DFT-HSE06 predicts that ZrSi3C4 (P-4m2) has a computed bandgap energy of 1.34 eV. PET-OMAD-S (machine-learned potential) predicts that MoTi3Si2Ge2 (Pmm2) has a frequency of the lowest Γ-point optical mode (negative values denote imaginary frequencies) of 101.8 cm⁻¹. PET-OMat-S (machine-learned potential) predicts that SnAg2Ca (P4/mmm) has a shear modulus (VRH average) of 23.61 GPa, a polycrystalline Young's modulus (Hill) of 61.47 GPa, an elastic stiffness constant C11 of 74.37 GPa, an elastic stiffness constant C12 of 40.07 GPa, an elastic stiffness constant C13 of 34.07 GPa and an elastic stiffness constant C33 of 102.4 GPa. When CoNi3 (Fm-3m) is measured, the saturation moment per atom is 0.9 μB (extrapolated to 0 K and infinite field, magnetic induction). DFT-PBEsol predicts that L12 CoNi3 (Pm-3m) has a net spin moment of 0.90 μ_B/atom. DFT-r2SCAN predicts that Bi2CoO6 (P-31m) has a frequency of the lowest Γ-point optical mode (negative values denote imaginary frequencies) of 27.06 cm⁻¹. DFT-HSE06 predicts that Ga4Au3Ag3Ca2 (Imm2) has an E_f of -0.39 eV atom⁻¹. DFT-r2SCAN gives PtSn3S3Se5 (P3m1) (remark: doubtful: it includes the strain energy of another functional's geometry) an E_f of -0.43 eV atom⁻¹. DFT-HSE06 predicts that AuPd2Sn (P3m1) (remark: doubtful: it includes the strain energy of another functional's geometry) has an E_f of -0.08 eV atom⁻¹. DFT-PBEsol predicts that LaAu4ZnIn (I-4m2) has a DOS within ~0.2 eV of E_F of 0.372 states/eV per atom, a shear modulus (VRH average) of 31.61 GPa, a polycrystalline Young's modulus (Hill) of 86.89 GPa, an elastic stiffness constant C11 of 171.3 GPa, an elastic stiffness constant C12 of 103.3 GPa and an elastic stiffness constant C13 of 74.15 GPa. DFT-PBEsol predicts that MgPb2S2Se (P-3m1) has a bulk modulus of 62 GPa. r²SCAN+D3(BJ) predicts that SnGaLa2 (Amm2) (using the Sr2GaSn cell parameters) has a computed bandgap energy of 0.00 eV. DFT-r2SCAN gives ScPdAg4 (F-43m) a crystal density of 8.939 g/cm³, a nearest-neighbor distance averaged over all atoms of 2.825 Å, a cell length a of 7.566 Å and a mean distance d_avg of the 16 nearest atoms from the Sc site of 3.172 Å. DFT-r2SCAN gives AlIn2ScN4 (Cmmm) a computed bandgap energy of 1.53 eV. DFT-PBEsol predicts that Co6TiZr2Sc3 (Cmmm) (biaxial ε_∥ = +1.2%, (001) plane) has a volume of 14.9 Å³/atom. DFT-r2SCAN gives AgAuCd2 (Fm-3m) an E_f of -0.16 eV atom⁻¹. HSEsol+SOC gives Na2PbHgCl6 (R3) (-0.75% uniaxial strain along [1-100]) a computed E_g (direct) of 3.547 eV. TPSS predicts that Ag2SnSTe2 (Cmc21) (remark: doubtful: it includes the strain energy of another functional's geometry) has an E_f of -0.09 eV atom⁻¹. HISS gives yttrium fluorosulfide (Pnma) a computed bandgap energy of 4.74 eV. SevenNet-0 (machine-learned potential) gives SnHgCuNaSe4 (I-4) a volume of 28.5 Å³/atom. DFT (LDA) predicts that Ti2PdZn (I4/mmm) (remark: doubtful: it includes the strain energy of another functional's geometry) has an E_f of -0.39 eV atom⁻¹. DFT-r2SCAN predicts that CuHgInTe3 (P1) has a computed bandgap energy of 0.00 eV. DFT-PBEsol gives IrRuTaMg (F-43m) (remark: without LO-TO splitting) a highest phonon wavenumber at q = 0 (without LO–TO splitting) of 336 cm⁻¹. HISS predicts that cubic perovskite strontium ferrate(IV) (uniaxial strain ∥ [001]: +4.5%, transverse dimensions constant) has a frequency of the lowest Γ-point optical mode (negative values denote imaginary frequencies) of 137.6 cm⁻¹. DFT-PBEsol gives Sr2GeSe3 (P-3m1) a volume of 27.1 Å³/atom. DFT-HSE06 predicts that NaICl (P1) has a volume of 34.1 Å³/atom. r²SCAN+rVV10 gives AlGaSeS (P3m1) (biaxial ε_∥ = -2%, (0001) plane) a volume of 22.6 Å³/atom. DFT-PBEsol gives LiTlCl2 (Cmcm) (+3% biaxial strain in the (010) plane, other dimensions held) a computed E_g (direct) of 3.723 eV. AM05 predicts that AlLaB2O6 (R-3) has a volume of 10.6 Å³/atom. DFT-HSE06 predicts that HgMgS2 (Pmc21) has a computed bandgap energy of 2.22 eV. DFT (LDA) gives K3GeSe3 (C2/m) (biaxial ε_∥ = -1.2%, (010) plane) a volume of 28.6 Å³/atom. DFT-HSE06 predicts that Ba2SeSI2 (C2) has a volume of 38.9 Å³/atom. PET-OMat-S+D3(BJ) (machine-learned potential) predicts that CdI2-type tin diselenide (uniaxial strain ∥ [11-20]: +4.5%, transverse dimensions constant) has a strain energy of 14.53 meV/atom and a uniaxial tensile stress (negative in compression) of 3.755 GPa.